{"compound": "NaLi2CrF6", "space_group": "#148", "method": "PBEsol+SOC", "magnetic moment per atom [μB/atom]": 0.30}
{"compound": "KLi3S2", "space_group": "#166", "method": "MACE-MPA-0 (machine-learned potential)", "lowest zone-centre optic mode frequency (negative when imaginary) [cm⁻¹]": 50.58}
{"compound": "C7H5N3O6", "space_group": "#2", "method": "HSE06+D3", "calculated bandgap energy [eV]": 4.02}
{"compound": "AuAsS4", "space_group": "#15", "method": "r2SCANh", "calculated bandgap energy [eV]": 1.61}
{"compound": "Pd2Cu13", "space_group": "P-1", "method": "r2SCAN+SOC", "DOS within ~0.4 eV of E_F [states/eV per atom]": 0.310}
{"compound": "TaCoRu", "space_group": "#194", "method": "BEEF-vdW", "mean atomic volume [Å^3/atom]": 14.0}
{"compound": "SrCaLu4O8", "space_group": "#38", "method": "DFT-HSE06", "calculated bandgap energy [eV]": 4.73}
{"compound": "NaBiS2", "space_group": "#141", "method": "r2SCAN+rVV10", "mean atomic volume [Å^3/atom]": 22.9}